Task: estimate the SG4 result for cubic barium disilicide (P4<sub>3</sub>32, no. 212) ((111) plane strained biaxially by -2%).
Answer: E<sub>strain</sub> 8.947 meV atom⁻¹ and average in-plane normal stress (+ tensile, − compressive) -2.989 GPa

Q: What does rMS-RPBEl give for trigonal AlSiO<sub>3</sub> (P-31m, no. 162)?
A: The effective mass of electrons is 1.19 m₀.

Task: estimate the RPA@r2SCAN result for Ta3WN4 (P-6m2).
Answer: ΔE<sub>f</sub> -0.95 eV per atom

Task: estimate the rev-vdW-DF2 result for tetragonal Ti<sub>2</sub>Ge (I4/mcm, no. 140).
Answer: average volume per atom 16.2 Å^3/atom

Task: estimate the DFT (LDA) result for chalcopyrite AgAlSe2 (I-42d) (remark: doubtful: it includes the strain energy of another functional's geometry).
Answer: ΔE<sub>f</sub> -0.55 eV per atom

Task: estimate the PET-OMat-S (machine-learned potential) result for ilmenite-type LiNbO3 (R-3) (+0.5% biaxial strain in the (0001) plane).
Answer: E<sub>strain</sub> 0.486 meV atom⁻¹ and average in-plane normal stress (+ tensile, − compressive) 1.368 GPa

Task: estimate the DFT (LDA) result for AgMnInSe3 (P1).
Answer: net magnetization 0.00 μB/atom

Task: estimate the DFT-r2SCAN result for rhombohedral LiRhSSe (R3m, no. 160).
Answer: crystallographic density D<sub>x</sub> 5.120 g/cm^3, average distance from each atom to its closest neighbor 2.475 angstrom, unit-cell edge length a 3.615 angstrom, lattice constant c 18.99 angstrom and average distance from the Li site to its 7 nearest neighbors 2.809 angstrom

Task: estimate the Stillinger-Weber (force field) result for rhombohedral ordered Cd<sub>0.4</sub>Zn<sub>0.6</sub>Se<sub>0.6</sub>Te<sub>0.4</sub> (R3m, no. 160) ((11-20) plane strained biaxially by +1%).
Answer: average volume per atom 27.1 Å^3/atom

Q: What does SevenNet-0 (machine-learned potential) give for tetragonal BaZnGa<sub>2</sub>Al (I-4m2, no. 119)?
A: The average volume per atom is 22.8 Å^3/atom.

Experimentally, unstrained Ir (Fm-3m) has a density of 22.4 g/cm³ (from specific gravity). Experimentally, unstrained Ir (fcc, Fm-3m) has a = 3.839 Å (synthetic).
Task: estimate the DFT-r2SCAN result for fcc iridium (Fm-3m, no. 225) ((111) plane strained biaxially by +0.8%).
Answer: unit-cell edge length a 3.860 angstrom, crystallographic density D<sub>x</sub> 22.20 g/cm^3, average distance from each atom to its closest neighbor 2.718 angstrom, shortest Ir–neighbor distance in the first coordination shell 2.718 angstrom, longest Ir bond length in the first coordination shell 2.741 angstrom and out-of-plane strain normal to (111) -0.441 %

Task: estimate the DSH result for Bi4Sb2Se3 (P-3m1).
Answer: theoretical lowest direct bandgap 0.723 eV